monolayer of MoS2, then modified (S replaced by Cl: 2.9 per nm²), recoil ejection of MoCl from the surface, kick along the outward normal to the group MoCl as a whole with ligands that it shared with its neighbours, which has 4 Mo-S, 1 Mo-Cl and 2 Cl-Mo bonds to the surface and whose Mo lies 1.90 Å below the highest atom, 1.40 nm² cell at 0 K / r2SCAN molecular dynamics (remark: not checked against measurements) / estimated residual outward kinetic energy of MoClS after escape, for a recoil energy of 14.76 eV 0.69 eV / estimated residual outward kinetic energy of MoCl after escape, for a recoil energy of 16.04 eV 2.44 eV